| Compound | Symmetry | Theory | Remark | Result |
|---|---|---|---|---|
| Sc4NbCo5 | P4/mmm | DFT-r2SCAN | - | C11 212 GPa; C12 69.9 GPa; C13 64.5 GPa; C33 203 GPa; C44 65.0 GPa; C66 64.4 GPa |
| Na7Co2O6 | Cc | r2SCAN+U | - | C44 25.4 GPa; C55 18.8 GPa; C66 16.3 GPa; C15 -5.0 GPa; C25 -8.3 GPa; C35 -4.8 GPa |
| MnAu4Zn5 | P4/mmm | DFT-r2SCAN | - | C11 126 GPa; C12 124 GPa; C13 114 GPa; C33 167 GPa; C44 55.8 GPa; C66 62.7 GPa |
| BaAu2SiTe4 | I222 | r2SCAN+rVV10 | - | C44 4.6 GPa; C55 12.9 GPa; C66 17.2 GPa |
| Np(P2S6)2 | I41/a | DFT-r2SCAN | - | C16 -1.5 GPa |
| AgOF | P-1 | DFT-r2SCAN | - | C45 0.5 GPa; C46 -2.2 GPa; C56 -0.1 GPa |
| Ni2PdPtSn2 | P4mm | DFT-r2SCAN | elastically unstable | C11 180 GPa; C12 126 GPa; C13 131 GPa; C33 245 GPa; C44 -46.7 GPa; C66 55.3 GPa |
| BaBiVO5 | P-1 | DFT-r2SCAN | - | C45 8.7 GPa; C46 -0.5 GPa; C56 8.8 GPa |
| manganese(III) orthophosphate | C2/c | r2SCAN+U | - | C11 259 GPa; C12 77.4 GPa; C13 78.6 GPa; C22 159 GPa; C23 38.0 GPa; C33 135 GPa |
| ZnNiF4 | P-1 | r2SCAN+U | - | C24 15.0 GPa; C25 8.4 GPa; C26 -10.4 GPa; C34 11.0 GPa; C35 10.7 GPa; C36 -13.5 GPa |
| Ca3PtN | Pnma | DFT-r2SCAN | - | C44 30.1 GPa; C55 34.6 GPa; C66 31.5 GPa |
| IrPtSn4 | P4/mmm | DFT-r2SCAN | - | C11 172 GPa; C12 96.6 GPa; C13 91.6 GPa; C33 172 GPa; C44 39.5 GPa; C66 41.1 GPa |